Simulation summary

Compound & Case & Functional & Remark & Result \\
\hline
amorphous In-Zn oxide (In:Zn = 5:1) & O atom (neighbours Zn at 1.88 Å (which has 4 O), Zn at 1.97 Å (4 O), In at 2.06 Å (4 O); H at 2.29 Å; 2.29 Å from the defect) with the most spin in its sphere at interstitial H (charge 0; as H on metal; nearest metals Zn at 1.7 Å, In at 2.1 Å, In at 3.0 Å, In at 3.1 Å and In at 3.2 Å) & r²SCAN & a learned potential made the glass; the structure isn't a minimum in HSE06; this form is never the stable one in HSE06 & net s spin on the atom (in its PAW sphere) 0.006 electrons; net p spin on the atom (in its PAW sphere) 0.270 electrons \\
amorphous GaZnO_x (Ga/Zn = 1/5) & H atom (neighbours Zn at 1.71 Å (which has 3 O), Zn at 1.72 Å (3 O); nearest O at 2.60 and 2.62 Å) at an O vacancy holding one H (charge 0; as H on metal; the missing O was bonded to 1 Ga and 3 Zn; nearest metals Ga at 1.7 Å, Zn at 2.0 Å, Zn at 2.0 Å, Zn at 2.2 Å and Zn at 3.1 Å) & HSE06 on r2SCAN geometries & a learned potential made the glass; this form is never the stable one in HSE06 & net s spin on the atom (in its PAW sphere) 0.020 electrons \\
amorphous InGaZnO$_{4}$ & O atom (neighbours Zn at 2.09 Å (which has 4 O), In at 2.10 Å (4 O), In at 2.29 Å (6 O), In at 2.34 Å (6 O); H at 2.17 Å; 2.17 Å from the defect) at interstitial H (charge 0; as H on metal; nearest metals Zn at 1.7 Å, In at 2.1 Å, In at 2.7 Å, In at 3.1 Å and Ga at 3.3 Å) & HSE06 on r2SCAN geometries & a learned potential made the glass; the structure isn't a minimum in HSE06; this form is never the stable one in HSE06 & net s spin on the atom (in its PAW sphere) 0.008 electrons; net p spin on the atom (in its PAW sphere) 0.180 electrons \\
amorphous 1:3:6 indium-gallium-zinc oxide & Zn atom (neighbours O at 1.90, 1.92, 1.93 and 1.94 Å; nearest metal Zn at 2.89 Å; 4.36 Å from the defect) at an O vacancy holding two H (charge +1; as two H on metals; the missing O was bonded to 4 Zn; nearest metals Zn at 1.8 Å, Zn at 2.1 Å, Zn at 2.5 Å, Zn at 2.8 Å and Ga at 3.4 Å) & LAK on r2SCAN geometries & a learned potential made the glass; the structure isn't a minimum in HSE06; this form is never the stable one in HSE06 & net s spin on the atom (in its PAW sphere) -0.011 electrons; net p spin on the atom (in its PAW sphere) 0.007 electrons; net d spin on the atom (in its PAW sphere) 0.097 electrons \\